Calculated properties

Compound & Symmetry & System & Theory & Remark & Result \\
\hline
(1 1 2) AsCo$_{2}$LaN surface & Cmcm & - & r²SCAN & on (112), nearest to La and N & barrier to splitting adsorbed NH3 in r2SCAN 0.79 eV; transition-state energy for splitting NH3 in r2SCAN -0.04 eV; energy of NH3's fragments side by side in r2SCAN -0.33 eV \\
(10$\bar{1}$4) COZr$_{2}$ surface & R$\bar{3}$m & - & r²SCAN & on (10−14), N next to Zr, H to C and Zr & barrier to splitting adsorbed NH3 in r2SCAN 0.81 eV; transition-state energy for splitting NH3 in r2SCAN -0.2 eV \\
(0 1 0) Ca$_{2}$CrN$_{3}$ surface & C2/c & - & r²SCAN & on (010), nearest to Ca and N & barrier to splitting adsorbed NH3 in r2SCAN 0.14 eV; transition-state energy for splitting NH3 in r2SCAN -0.68 eV; energy of NH3's fragments side by side in r2SCAN -1.79 eV \\
(1 3 1) CGe$_{2}$Sc$_{6}$Se$_{3}$ surface & C2/m & - & r²SCAN & on (131), N next to Sc, H to C and Sc & barrier to splitting adsorbed NH3 in r2SCAN 0.84 eV; transition-state energy for splitting NH3 in r2SCAN -0.26 eV \\
(1 1 2) CoMn$_{2}$Sn surface & Imm2 & - & r²SCAN & on the second side of (112), nearest to Mn & barrier to splitting adsorbed NH3 in r2SCAN 0.94 eV; barrier to splitting gaseous NH3 in r2SCAN 0.30 eV; transition-state energy for splitting NH3 in r2SCAN 0.3 eV \\
(01$\bar{1}$2) C$_{2}$ScTi surface & R$\bar{3}$m & - & r²SCAN & on the ScTi side of (01−12), next to Sc and Ti & barrier to splitting adsorbed NH3 in r2SCAN 0.32 eV; energy of NH3's fragments side by side in r2SCAN -3.29 eV \\
(1 1 0) Ce$_{3}$Ni$_{3}$Sb$_{4}$ surface & I$\bar{4}$3d & - & r²SCAN & on (110), N next to Ce and Ni, H to Ni & barrier to splitting adsorbed NH3 in r2SCAN 0.93 eV; transition-state energy for splitting NH3 in r2SCAN -0.12 eV \\
Ti6CN5 & C2/m & (131) surface & r²SCAN & on (131), N next to Ti, H to N and Ti & barrier to splitting adsorbed NH3 in r2SCAN 0.99 eV; barrier to splitting gaseous NH3 in r2SCAN 0.27 eV; transition-state energy for splitting NH3 in r2SCAN 0.27 eV \\
TiWCo2Ge2 & I-42d & (110) surface & r²SCAN & on (110), N next to Co and Ti, H to Co & barrier to splitting adsorbed NH3 in r2SCAN 0.56 eV; transition-state energy for splitting NH3 in r2SCAN -0.95 eV \\
La24OTe45I & Cm & (001) surface & r²SCAN & on the OTe10I side of (001), N next to La, H to La and O & barrier to splitting adsorbed NH3 in r2SCAN 0.53 eV; transition-state energy for splitting NH3 in r2SCAN -0.56 eV \\
orthorhombic ZnSnN2 & Pna21 & (120) surface & r²SCAN & on (120), N next to Sn, H to N & barrier to splitting adsorbed NH3 in r2SCAN 0.07 eV; transition-state energy for splitting NH3 in r2SCAN -1.31 eV; energy of NH3's fragments side by side in r2SCAN -2.03 eV \\
(0 1 0) HoInNi$_{4}$ surface & Cmmm & - & r²SCAN & on the Ni side of (010), next to Ni & barrier to splitting adsorbed NH3 in r2SCAN 0.89 eV; barrier to splitting gaseous NH3 in r2SCAN 0.14 eV; energy of NH3's fragments side by side in r2SCAN -0.99 eV; transition-state energy for splitting NH3 in r2SCAN 0.14 eV \\
(1 0 1) Ni$_{14}$SiV surface & P4/mmm & - & r²SCAN & on the VNi7 side of (101), N next to V, H to Ni and V & barrier to splitting adsorbed NH3 in r2SCAN 0.90 eV; transition-state energy for splitting NH3 in r2SCAN -0.31 eV \\
(3$\bar{2}$$\bar{1}$2) NiS$_{6}$Sc$_{7}$ surface & R$\bar{3}$ & - & r²SCAN & on (3−2−12), N next to Sc, H to Ni and Sc & barrier to splitting adsorbed NH3 in r2SCAN 0.71 eV; transition-state energy for splitting NH3 in r2SCAN -0.25 eV; energy of NH3's fragments side by side in r2SCAN -1.36 eV \\
(1 0 0) CuIn$_{2}$Sr$_{5}$ surface & Ima2 & - & r²SCAN & on (100), N next to Sr, H to In and Sr & barrier to splitting adsorbed NH3 in r2SCAN 0.70 eV; transition-state energy for splitting NH3 in r2SCAN -0.04 eV; energy of NH3's fragments side by side in r2SCAN -1.43 eV \\
TiWMnCo3Ge3 & Pmn21 & (010) surface & r²SCAN & on (010), N next to Co and Mn, H to Co & barrier to splitting adsorbed NH3 in r2SCAN 0.51 eV; transition-state energy for splitting NH3 in r2SCAN -0.42 eV \\
(1 1 2) Ba$_{5}$OSn$_{3}$ surface & I4/mcm & - & r²SCAN & on (112), N next to Ba, H to Ba and O & barrier to splitting adsorbed NH3 in r2SCAN 0.51 eV; transition-state energy for splitting NH3 in r2SCAN -0.14 eV \\
(1 1 0) Ba$_{2}$BiC surface & I$\bar{4}$2d & - & r²SCAN & on (110), N next to Ba, H to C & barrier to splitting adsorbed NH3 in r2SCAN 0.80 eV; transition-state energy for splitting NH3 in r2SCAN -0.07 eV; energy of NH3's fragments side by side in r2SCAN -0.48 eV \\
YNi4Ge & P6222 & (10-10) surface & r²SCAN & on the Y3Ni2Ge side of (10−10), N next to Ni and Y, H to Ni & barrier to splitting adsorbed NH3 in r2SCAN 0.55 eV \\
(11$\bar{2}$0) AlAs$_{3}$CaGa$_{2}$ surface & R3m & - & r²SCAN & on (11−20), N next to Al, H to As and Ca & barrier to splitting adsorbed NH3 in r2SCAN 1.01 eV; transition-state energy for splitting NH3 in r2SCAN -0.22 eV \\
(0 1 0) BiLa$_{2}$Pb surface & Cmcm & - & r²SCAN & on the La side of (010), N next to La, H to La and Pb & barrier to splitting adsorbed NH3 in r2SCAN 1.05 eV; barrier to splitting gaseous NH3 in r2SCAN 0.29 eV; transition-state energy for splitting NH3 in r2SCAN 0.29 eV \\
(10$\bar{1}$2) HfN$_{3}$Sm$_{2}$ surface & P$\bar{3}$m1 & - & r²SCAN & on (10−12), N next to Hf, H to Hf and N & barrier to splitting adsorbed NH3 in r2SCAN 0.44 eV; transition-state energy for splitting NH3 in r2SCAN -0.32 eV \\
(0 0 1) AlAu$_{2}$InTh surface & Pnma & - & r²SCAN & on (001), N next to Th, H to Au and Th & barrier to splitting adsorbed NH3 in r2SCAN 0.75 eV; energy of NH3's fragments side by side in r2SCAN -1.63 eV; transition-state energy for splitting NH3 in r2SCAN -0.48 eV \\
LiCa2Ge3 & Fmmm & (111) surface & r²SCAN & on (111), N next to Ca and Li, H to Ca and Ge & barrier to splitting adsorbed NH3 in r2SCAN 0.67 eV; transition-state energy for splitting NH3 in r2SCAN -0.23 eV \\
(1 1 1) LuMgNi$_{4}$ surface & F$\bar{4}$3m & - & r²SCAN & on the second side of (111), nearest to Ni & barrier to splitting adsorbed NH3 in r2SCAN 0.20 eV; transition-state energy for splitting NH3 in r2SCAN -0.9 eV; energy of NH3's fragments side by side in r2SCAN -2.23 eV \\
Th4Si3Bi & R-3m & (01-18) surface & r²SCAN & on (01−18), N next to Th, H to Si and Th & barrier to splitting adsorbed NH3 in r2SCAN 0.97 eV; transition-state energy for splitting NH3 in r2SCAN -0.13 eV; energy of NH3's fragments side by side in r2SCAN -0.95 eV \\
(1 1 2) Cu$_{2}$Ge$_{3}$La$_{2}$ surface & Cmcm & - & r²SCAN & on (112), nearest to Ge and La & barrier to splitting adsorbed NH3 in r2SCAN 1.03 eV; barrier to splitting gaseous NH3 in r2SCAN 0.15 eV; energy of NH3's fragments side by side in r2SCAN -0.93 eV; transition-state energy for splitting NH3 in r2SCAN 0.15 eV \\
(0 1 0) CrB-type BTa surface & - & - & r²SCAN & on (010), nearest to Ta & barrier to splitting adsorbed NH3 in r2SCAN 0.41 eV; transition-state energy for splitting NH3 in r2SCAN -0.94 eV; energy of NH3's fragments side by side in r2SCAN -3.22 eV \\